Computed values

Compound, Case, Method, Remark, Result
tetragonal BTO, iridium-for-barium substitution, HSE, the perfect host is probably unstable at 0 K, "distance between Ir and its nearest neighbor O in the +2 charge state 1.91 Å; distance of the Ir atom from the lattice site, charge +2 1.03 Å; distance between Ir and its nearest neighbor O in the +1 charge state 1.92 Å; distance of the Ir atom from the lattice site, charge +1 1.04 Å; distance between Ir and its nearest neighbor O in the 0 charge state 1.96 Å; distance of the Ir atom from the lattice site, charge 0 1.56 Å"
ferroelectric SBT, iridium-for-bismuth substitution, HSE, -, "distance between Ir and its nearest neighbor O in the +1 charge state 1.92 Å; distance of the Ir atom from the lattice site, charge +1 0.43 Å; distance between Ir and its nearest neighbor O in the 0 charge state 1.94 Å; distance of the Ir atom from the lattice site, charge 0 0.44 Å; distance between Ir and its nearest neighbor O in the -1 charge state 1.95 Å; distance of the Ir atom from the lattice site, charge -1 0.98 Å"